Crystal  Symmetry  Case  Functional  Remark  Result
CuSbF$_{6}$  P-31c, trigonal  -  rev-vdW-DF2  -  DOS near E$_{F}$ (about ±0.4 eV) 0.548 states/eV per atom; energy relative to the P3m1 phase -46.94 meV/atom
La$_{3}$RuAl intermetallic  Fmmm, orthorhombic  -  PET-OMat-S (machine-learned potential)  -  bulk modulus 50 GPa
ruthenium boride (RuB)  P-6m2, hexagonal  pressurized to 1.5 GPa  HSE06  -  DOS near E$_{F}$ (about ±0.2 eV) 0.187 states/eV per atom; average electron speed at the Fermi level 9.553 10⁵ m/s
TlGaSeTe  P-6m2, hexagonal  -1.5% (0001) biaxial strain  rev-vdW-DF2  -  mean atomic volume 30.3 Å^3/atom
palladium chromium telluride (Pd$_{2}$CrTe$_{4}$)  C2/m, monoclinic  udud magnetic order  HSE06  -  net magnetization 0.00 μB/atom
C$_{10}$H$_{16}$N$_{2}$O$_{8}$Pd  P1, triclinic  pressurized to 1 GPa  rVV10  -  longest C–neighbour distance in the first coordination sphere 1.501 angstrom; relative volume variation -4.076 %
VAl$_{2}$Fe intermetallic  I-4m2, tetragonal  -  r2SCAN  doubtful  net magnetization 0.16 μB/atom
Ta2MoRu8Ni  P3m1  -  r2SCAN  -  theoretical energy band gap 0.00 eV
Rb2TeCl4Br2  I4/mmm  -1.6% uniaxial strain along [110]  PBEsol  -  mean atomic volume 30.7 Å^3/atom
Ta$_{2}$Al$_{3}$Ti$_{2}$ intermetallic  R-3m, rhombohedral  -  HSE06  -  min. optical phonon freq. at Γ (imag. as negative) 113.8 cm-1
Mg$_{4}$SSe$_{2}$Te  Aem2, orthorhombic  -  N12  doubtful  directionally averaged hole effective mass (harmonic mean) 0.683 mₑ
GaSbO$_{4}$  C2/m, monoclinic  shear strain of +2.25% between the [010] and [001] directions  GW (G0W0@r²SCAN)  -  theoretical energy band gap 3.73 eV
Ca$_{2}$Pd$_{6}$Ga intermetallic  C2/m, monoclinic  +1% uniaxial strain parallel to [100]  r2SCAN  -  mean atomic volume 18.1 Å^3/atom
LaIrPb2  Cmcm  -  r2SCAN  -  theoretical density 11.41 g cm⁻³; average nearest-neighbor distance 2.854 angstrom; unit-cell edge length a 4.639 angstrom; unit cell dimension b 19.60 angstrom; unit cell dimension c 4.772 angstrom; first-shell ⟨d⟩ at the Pb site 2.785 angstrom
BaSrYFeO$_{6}$  F-43m, cubic  -  PBEsol  -  mean atomic volume 13.1 Å^3/atom
RaAs2O6  P-31m  -  PET-MAD-S 1.6 (machine-learned potential)  -  bulk modulus 106 GPa
MgHf$_{2}$Pt$_{4}$Zn intermetallic  R-3m, rhombohedral  -1.2% uniaxial strain parallel to [0001]  MACE-MPA-0 (machine-learned potential)  -  strain energy 1.312 meV/atom; uniaxial stress σ (positive in tension) -2.142 GPa
lead magnesium sulfide (Pb$_{3}$MgS$_{4}$)  P4/mmm, tetragonal  +3% (001) biaxial strain  MACE-MPA-0 (machine-learned potential)  -  mean atomic volume 26.6 Å^3/atom
tantalum niobium sulfide (TaNbS$_{4}$)  R3m, rhombohedral  -  HISS+SOC  -  DOS near E$_{F}$ (about ±0.2 eV) 0.447 states/eV per atom
NaCuBrI  P3m1, trigonal  -  PET-OMat-S (machine-learned potential)  -  formation energy per atom -0.89 eV per atom
Zr3O  P6322  -1% biaxial strain in the (0001) plane  TASK  -  DOS near E$_{F}$ (about ±0.2 eV) 0.543 states/eV per atom
Rb2NaNF6  Fm-3m  -  r²SCAN+D3(BJ)  -  mean atomic volume 13.7 Å^3/atom
Cu$_{10}$AlSn intermetallic  P-62m, hexagonal  -  r2SCAN  -  theoretical energy band gap 0.00 eV
Sc$_{2}$MnTeO$_{8}$  Cmmm, orthorhombic  magnetic moments reversed on every other (001) plane  PBEsol+SOC  -  maximum spin magnetic moment on a single atom 2.737 μB; largest single-atom μ$_{orb}$ (magnitude) 0.027 μB